Computed values

crystal & space group & case & theory & remark & result \\
\hline
monoclinic Ta$_4$WTi$_2$C$_7$ & Cm & -0.8% equibiaxial strain in (001) & GGA-PBE & - & ΔE vs. the undeformed cell 2.840 meV atom⁻¹; ⟨σ$_∥$⟩ (tension positive) -5.147 GPa \\
monoclinic Ga$_4$Al$_4$N$_5$P$_3$ & Pm & uniaxial strain ε = -1.5% along [001] & GGA-PBE & - & ΔE vs. the undeformed cell 2.049 meV atom⁻¹; uniaxial stress (tension positive) -3.030 GPa \\
Ge$_2$NCl & - & two-dimensional structure, both in-plane lattice constants changed by +2% & CHGNet 0.3.0 (machine-learned potential) & doubtful: it relaxed to a cell whose proportions differ from the given one's by over 8% & ΔE vs. the undeformed cell 1.612 meV atom⁻¹; avg. in-plane σ$_{2D}$ (tension > 0) 0.463 N/m \\
monoclinic Ba$_2$YCu$_5$S$_6$ & C2/m & +0.75% equibiaxial strain in (100) & MACE-MPA-0 (machine-learned potential) & - & ΔE vs. the undeformed cell 0.782 meV atom⁻¹; ⟨σ$_∥$⟩ (tension positive) 0.797 GPa \\
3C-silicon carbide & F$\bar{4}$3m & -1.5% equibiaxial strain in (110) & PBEsol+D3(BJ) & - & ΔE vs. the undeformed cell 8.679 meV atom⁻¹; ⟨σ$_∥$⟩ (tension positive) -9.040 GPa \\
monoclinic InGa$_2$AlO$_6$ & Cm & +1.5% equibiaxial strain in (100) & SevenNet-l3i5 (machine-learned potential) & - & ΔE vs. the undeformed cell 3.832 meV atom⁻¹; ⟨σ$_∥$⟩ (tension positive) 3.495 GPa \\
orthorhombic In$_5$P$_4$As & Imm2 & uniaxially strained by +3% along [010], zero transverse strain & PBE+D4 & - & ΔE vs. the undeformed cell 7.915 meV atom⁻¹; uniaxial stress (tension positive) 3.076 GPa \\
orthorhombic Ag$_{11}$CuSn$_4$ & Amm2 & +0.8% equibiaxial strain in (001) & PET-OMat-S (machine-learned potential) & - & ΔE vs. the undeformed cell 0.548 meV atom⁻¹; ⟨σ$_∥$⟩ (tension positive) 0.541 GPa \\
Mn3Ni3AsP2 & P-6 & +1.2% biaxial strain in the (0001) plane & SevenNet-0 (machine-learned potential) & - & ΔE vs. the undeformed cell 2.411 meV atom⁻¹; ⟨σ$_∥$⟩ (tension positive) 2.602 GPa \\
hexagonal In$_2$GaAlO$_6$ & P$\bar{6}$m2 & +1% equibiaxial strain in (0001) & MACE-MPA-0 (machine-learned potential) & - & ΔE vs. the undeformed cell 2.082 meV atom⁻¹; ⟨σ$_∥$⟩ (tension positive) 2.792 GPa \\
monoclinic HfPtSe$_4$ & C2/m & -1% equibiaxial strain in (100) & r²SCAN+rVV10 & - & ΔE vs. the undeformed cell 2.005 meV atom⁻¹; ⟨σ$_∥$⟩ (tension positive) -1.315 GPa \\
orthorhombic Ir$_7$Pt & Cmmm & -2.4% equibiaxial strain in (010) & GFN1-xTB (tight binding) & - & ΔE vs. the undeformed cell 17.95 meV atom⁻¹; ⟨σ$_∥$⟩ (tension positive) -8.489 GPa \\
Pb2P2O7 & P21/c & +3% biaxial strain in the (001) plane & GGA-PBE & - & ΔE vs. the undeformed cell 4.333 meV atom⁻¹; ⟨σ$_∥$⟩ (tension positive) 1.245 GPa \\
trigonal Ta$_3$NbS$_7$Se & P3m1 & -3% equibiaxial strain in (0001) & PBE+D3(BJ) & - & ΔE vs. the undeformed cell 28.15 meV atom⁻¹; ⟨σ$_∥$⟩ (tension positive) -8.297 GPa \\
orthorhombic Pd$_2$GeSi & Pmc2$_1$ & +3.6% [001]/[100] shear strain & PET-MAD-S 1.6 (machine-learned potential) & - & ΔE vs. the undeformed cell 4.207 meV atom⁻¹; shearing stress (τ) 2.458 GPa \\
trigonal Ge$_3$Sn & P$\bar{3}$m1 & -1.6% equibiaxial strain in (0001) & GGA-PBE & - & ΔE vs. the undeformed cell 5.996 meV atom⁻¹; ⟨σ$_∥$⟩ (tension positive) -2.198 GPa \\